ordered Sc0.125Ga0.125Al0.75N (space group Pm, #6), neutral V_Al (site 5 of 6), supercell of 32 atoms by DFT (r2SCAN) → mean radial shift ⟨Δr⟩ of the defect's first neighbours (negative if inward) 0.192 Å, greatest distance moved by any host atom 0.207 Å
Ni3Ti3HfSi5 (space group Pm, #6), neutral V_Ti (next to 4 Ni, 6 Si and 2 Ti), supercell of 24 atoms by DFT (r2SCAN) → mean radial shift ⟨Δr⟩ of the defect's first neighbours (negative if inward) -0.025 Å, greatest distance moved by any host atom 0.970 Å